Ta2Si in I4/mcm, free-standing 0.41 nm thick (100) film, 4 atomic layers, both faces Si-terminated by PBEsol on rescaled r²SCAN geometries (remark: this method missed its lab check on elements' work functions) -> Φ 4.70 eV
initially bare NbN(100), after replacing 5.2 N per nm² by 3 F each, 0.78 nm² cell by RPBE//r²SCAN+rVV10 (remark: a rebuilt layer, which a real surface needn't reach; the slab may be too thin) -> electron work function 5.72 eV, change in surface work function compared with the surface before modification 2.72 eV
bare Nb(110) following nitrogen adsorption, 3.3 × 10¹⁴ cm⁻² N added, 0.92 nm² cell by RPBE//r²SCAN+rVV10 (remark: r2SCAN+rVV10 missed its lab check on level shifts) -> electron work function 4.10 eV, change in surface work function compared with the surface before modification -0.28 eV
CN adlayer on the Ir(100) surface, 1.19 nm² cell by rev-vdW-DF2 (remark: lies above a mixture of thinner and denser layers in rev-vdW-DF2) -> work function at an adsorbate density of 10.9 nm⁻² 8.63 eV, Bader net charge per adsorbed species (mean) at 10.9/nm² -0.34 e
purple plague in #225, free-standing (100) slab, 2.9 nm thick,, 19 atomic layers, both faces Al-terminated by PBEsol on rescaled r²SCAN geometries (remark: this method missed its lab check on elements' work functions) -> Φ 4.31 eV
isolated Cd atom on suspended graphene with a 555-777 reconstructed double vacancy, where it lands, in a periodic sheet of 70 atoms by r²SCAN+rVV10 -> Φ (atom side) 4.85 eV
Ni2Al3 in #164, freestanding nanowire (growth direction [0001], diameter 1.06 nm), 32 atoms per repeat, as Al19Ni13 by RPBE on rescaled r²SCAN geometries (remark: this method missed its lab check on elements' work functions) -> Φ 4.42 eV
titanium disilicide in #63, freestanding nanowire (growth direction [100], diameter 0.78 nm), 12 atoms per repeat, as Ti4Si8 by DFT-r2SCAN (remark: this method missed its lab check on elements' work functions; magnetic here, unlike the bulk, perhaps spuriously) -> Φ 4.11 eV